First-principles data

Compound	Symmetry	System	Theory	Remark	Result
the reaction HN(CH3)2* → N(CH3)2* + H* on Si-terminated ZrSi2(021) (axes c < a < b)	-	-	rev-vdW-DF2	not checked against measurements	reaction energy (each species adsorbed separately) -0.93 eV
wurtzite AlN:Mg,Zr (25 cation% Mg, 25 cation% Zr, substituted as whole cation columns along c)	-	Al24Mg12Zr12N48 supercell, zero stress	PBEsol	the same calculation in r2SCAN+rVV10 missed its lab check	electromechanical coupling kt² 23.2 %
amorphous MgSiO3	-	reaction Si-O + H2O → Si-OH + H-O of one molecule with one Si-O bond, at one 1.55 Å bond picked for a low transition state, with the attacked Si bonded to 4 O, and the leaving O to 1 Si and 1 Mg at an angle of 151° to the bond, with the molecule beside it, before it reacts	r²SCAN+rVV10	a learned potential made the glass; other bonds change too	distance from the attacked Si to the leaving O 1.58 Å; distance from the attacked Si to the molecule's O 3.41 Å; distance from the molecule's O to the transferred H 1.03 Å; distance from the leaving O to the transferred H 1.54 Å
Ru	P63/mmc	free-standing 1.17 nm thick (10-10) film, 10 atomic layers, both faces Ru-terminated and cut 0.78 Å above the next layer, with 8.7 N atoms/nm² adsorbed in an ordered layer on the top face, 300 K, current along [0001]	RPBE on rescaled r²SCAN geometries	not checked against measurements; functionals differ widely on its moments	ballistic conductance per width 13.3 G₀/nm; ballistic conductance per cross-sectional area 0.872 ×10¹⁵ S/m²; ratio to the bulk's ballistic conductance per area 0.529; ratio to the bulk's conductivity (at the same constant relaxation time) 0.258; share of the ballistic conductance in the majority spin channel 53 %; ratio to the clean film's ballistic conductance (along the same crystal direction) 0.798
α-quartz silicon(IV) oxide	#154	Te at the O position (Te_O), total magnetic moment 1 μB for q = +3 and 2 μB for q = +2	r2SCAN	it has rearranged away from the named sites; a lower electronic state was found; an unsure charge correction; one charge would lose its carrier to a band; such values missed their lab check	effective phonon energy (charge +3, along the +3/+2 configuration coordinate) 21 meV; relaxation energy (charge +2, from the geometry of charge +3) 2.24 eV; Huang Rhys factor (charge +2, from the geometry of charge +3) 140; effective phonon energy (charge +2, along the +3/+2 configuration coordinate) 14 meV; emission width at 0 K (electron capture at charge +3) 0.65 eV
zircon-type hafnium(IV) silicate	-	vacancy–vacancy complex (V_Hf–V_O), charge -3, spin 1/2, about Cs symmetry, nucleus: Hf with 7 O at 1.97 to 2.28 Å, 3.11 Å from the atom with the most spin	DD-PBE0 on HSE06 geometries	the isotropic part lacks core polarization	isotropic ¹⁷⁷Hf hyperfine coupling a 3.72 MHz; axial ¹⁷⁷Hf hyperfine coupling b (A∥ = a + 2b) 2.40 MHz
GaN (gallium mononitride)	-	Zn at the Ga position (Zn_Ga), total magnetic moment 1 μB for q = 0 and 0 μB for q = -1	HISS	such values missed their lab check	effective phonon energy (charge 0, along the 0/-1 configuration coordinate) 26 meV; relaxation energy (charge -1, from the geometry of charge 0) 0.95 eV; Huang Rhys factor (charge -1, from the geometry of charge 0) 23; effective phonon energy (charge -1, along the 0/-1 configuration coordinate) 38 meV; emission width at 0 K (electron capture at charge 0) 0.47 eV
p-OSG (SiCOH) with 2 CH3 per 3 Si (cell composition Si27C18O45H54)	-	reaction Si-CH3 + HCl → Si-Cl + CH4 of one molecule with one Si-CH3 bond, for the bond with the lowest-lying transition state identified	PBE0-D3(BJ) on r²SCAN+rVV10 geometries	barely checked against measurements; the glass is a bond-switching model; probably about 0.2 eV too low, to judge by coupled cluster on molecules	activation barrier (from the molecule's lowest state beside the bond) 1.93 eV
AlSb (aluminium antimonide)	-	H interstitial (H_i), defect charge -1, carrier-phonon scattering not included	HSE06 (partly with r²SCAN force constants) + T-matrix and Boltzmann transport	the same calculation in r2SCAN missed its lab check on dopants that give free carriers; the defect's scattering is probably a little low; rough, as an atom is too loosely held to be harmonic	lattice thermal conductivity at 300 K (1e17 defects/cm³) 68.4 W/(m K); lattice thermal conductivity at 300 K (1e18 defects/cm³) 66.6 W/(m K); lattice thermal conductivity at 300 K (1e19 defects/cm³) 54.8 W/(m K); lattice thermal conductivity at 300 K (1e20 defects/cm³) 27.7 W/(m K); lattice thermal conductivity at 300 K (1e21 defects/cm³) 11.0 W/(m K)
bare Ru(0001) versus amorphous HfO2 with 6.7 OH per nm²	-	initial uptake of tricarbonyl(trimethylenemethane)ruthenium after the inhibitor trimethoxy(propyl)silane (100 Pa; a full layer wherever it stays), precursor at 10 Pa	transition-state theory on optB88-vdW//r²SCAN+rVV10 (no better than guessing on published processes)	r2SCAN+rVV10 missed its lab check on sticking probabilities; first steps on ideal surfaces, not a film's selectivity; one patch of a glass that a learned potential made; this approach missed its lab check on selectivity; uptake on Ru(0001) may be too high	log10 of the uptake rate on Ru(0001) over that on HfO2 (150 °C) 10.2
amorphous In-Zn-O with In:Zn = 1:1	-	In atom (bonded to 6 O at 2.15 to 2.39 Å), defect-free, melt-quenched sample 1	LAK on r²SCAN geometries	such values missed their lab check, which had only other elements; a learned potential made the glass	quadrupole coupling C_Q of ¹¹⁵In 145 MHz
amorphous In-Ga-Zn oxide (In:Ga:Zn = 2:1:2)	-	In atom (bonded to 5 O and 1 H; to 6 O without the defect; 2.16 Å from the defect) at an O vacancy holding one H (charge +1; as H on metal; the missing O was bonded to 2 In, 1 Ga and 1 Zn; nearest metals Zn at 1.9 Å, In at 2.2 Å, Ga at 2.4 Å, In at 2.6 Å and Zn at 3.1 Å)	HSE06 on r²SCAN geometries	such values missed their lab check, which had only other elements; a learned potential made the glass	quadrupole coupling C_Q of ¹¹⁵In 228 MHz